First-principles data

the study of adsorption in HSE06 (starting from r²SCAN's structures) predicts that the (111) surface of La3YO6 in Ia-3 has an energy of adsorption of OH from the Heyd–Scuseria–Ernzerhof (HSE06) functional of 1.00 eV.
the study of adsorption in HSE06 (starting from r²SCAN's structures) gives the (12-1) facet of jagüéite (Cu2Pd3Se4) an energy of adsorption of OH from the Heyd–Scuseria–Ernzerhof (HSE06) functional of 0.12 eV, an Ead of O using HSE06 of 2.14 eV and a HSE06 adsorption energy of O relative to that of OH of 2.02 eV.
the study of adsorption in HSE06 (starting from r²SCAN's structures) predicts that the (10-2) surface of G-La2Si2O7 in P21/c has an energy of adsorption of OH from the Heyd–Scuseria–Ernzerhof (HSE06) functional of 2.28 eV.
the study of adsorption in HSE06 (starting from r²SCAN's structures) gives the (100) facet of Pr2NbSbO8 in I-4m2 an energy of adsorption of OH from the Heyd–Scuseria–Ernzerhof (HSE06) functional of 2.20 eV.
the study of adsorption in HSE06 (starting from r²SCAN's structures) predicts that the (001) facet of orthopyroxene ZnSiO3 has an energy of adsorption of OH from the Heyd–Scuseria–Ernzerhof (HSE06) functional of 2.38 eV.
the study of adsorption in HSE06 (starting from r²SCAN's structures) gives the (100) facet of yttrium vanadium oxide (YVO4) in I4_1/amd an energy of adsorption of OH from the Heyd–Scuseria–Ernzerhof (HSE06) functional of 2.39 eV.
the study of adsorption in HSE06 (starting from r²SCAN's structures) gives the (0001) facet of ilmenite-type NaNbO3 an energy of adsorption of OH from the Heyd–Scuseria–Ernzerhof (HSE06) functional of 2.45 eV.
the study of adsorption in HSE06 (starting from r²SCAN's structures) predicts that the (10-12) facet of lanthanum gadolinium oxide (La2GdO3) in P-3m1 has an energy of adsorption of OH from the Heyd–Scuseria–Ernzerhof (HSE06) functional of -2.03 eV.